At the r2SCAN meta-GGA level, an O atom (bonded to 2 In and 2 Zn at 2.04 to 2.37 Å) in InGaZnO4 (amorphous, quench rate = 270 K/ps) (melt-quench model no. 4, without defects) (remark: such values missed their lab check; a learned potential made the glass) shows an oxygen-17 quadrupolar coupling C_Q of 2.16 MHz and an asymmetry ηQ of the quadrupole coupling tensor of 0.71.